Simulation summary

interstitial H in amorphous Ga-Zn oxide (Ga:Zn = 1:1), mean over sites / DFT-HSE06 (remark: a learned potential made the glass; not checked against measurements; some of its traps are shallow in r2SCAN, and may ionise in a larger cell) / E(OH beside 2 trapped e⁻) − E(hydride) at charge -1 -0.14 eV
H interstitial in amorphous SnO2, mean over sites / DFT-r2SCAN (remark: a learned potential made the glass; not checked against measurements; some of its traps are shallow in r2SCAN, and may ionise in a larger cell) / E(OH beside 2 trapped e⁻) − E(hydride) at charge -1 -1.22 eV
H interstitial in amorphous Sn-Zn-O (Sn:Zn = 1:2), mean over sites / HSE06 (relaxed in HSE06) (remark: a learned potential made the glass; not checked against measurements; some of its traps are shallow in r2SCAN, and may ionise in a larger cell) / E(OH beside 2 trapped e⁻) − E(hydride) at charge -1 -0.70 eV